DFT results

Compound  Symmetry  Case  Method  Calculated band gap Eg [eV]
Al4 Ir5 W1  P4/mmm, tetragonal  -  BEEF-vdW  0.00
Au1 Cs2 Cu1 Se1 Te1  P1, triclinic  -  M08-SO  4.01
CdSnS2  P63mc  (11-20) surface, 4.0 Å film  HISS  2.94
Cd1 Mg1 Se1 Te1 (010) surface  Cc, monoclinic  13.2 Å thick film  TM  2.05